Formula, Space group, Theory, Remark, Result
Al2Ga4Mg3, "C2/m, no. 12", DFT (r2SCAN), -, C46 -6.3 GPa
Cs2I6O18Sn, "R-3, no. 148", DFT (r2SCAN), -, C15 2.7 GPa
ErCo3Si2, Imma, DFT (r2SCAN), -, C44 137 GPa; C55 117 GPa; C66 118 GPa
Au3Ga2Mg3, "C2/m, no. 12", DFT (r2SCAN), -, C46 -12.0 GPa
As4Y3Zr, "Cmmm, no. 65", DFT (r2SCAN), -, C11 171 GPa; C12 29.0 GPa; C13 75.9 GPa; C22 222 GPa; C23 28.4 GPa; C33 171 GPa
InSe8W4, "F-43m, no. 216", DFT (r2SCAN), -, C11 134 GPa; C12 61.9 GPa; C44 53.5 GPa
Mo5Ta3, "R-3m, no. 166", DFT (r2SCAN), -, C11 376 GPa; C12 176 GPa; C13 196 GPa; C33 360 GPa; C44 119 GPa; C14 27.6 GPa
scandium carbodiimide (Sc2(CN2)3), "C2/m, no. 12", DFT (r2SCAN), -, C11 163 GPa; C12 78.5 GPa; C13 86.8 GPa; C22 153 GPa; C23 67.7 GPa; C33 488 GPa
AgScS2, C2/m, DFT (r2SCAN), -, C11 136 GPa; C12 54.4 GPa; C13 50.9 GPa; C22 119 GPa; C23 44.5 GPa; C33 102 GPa
Ga2NTa3, "P4132, no. 213", DFT (r2SCAN), -, C11 360 GPa; C12 162 GPa; C44 123 GPa
Zn2Sb, C2/m, DFT (r2SCAN), elastically unstable, C11 106 GPa; C12 46.4 GPa; C13 31.7 GPa; C22 79.2 GPa; C23 40.7 GPa; C33 110 GPa
C22H28K2O14, "P-1, no. 2", r²SCAN+rVV10, -, C11 21.2 GPa; C12 19.7 GPa; C13 17.8 GPa; C22 46.8 GPa; C23 15.8 GPa; C33 53.1 GPa